First-principles data

rock-salt rubidium bromide, neutral bromine vacancy, calculated in a cell of 32 atoms; PBEsol; maximum local spin moment 0.016 Bohr magnetons
FeTlCs2F6(110) surface (space group Fm-3m), 13.3 Å slab; PBE; maximum local spin moment 3.861 Bohr magnetons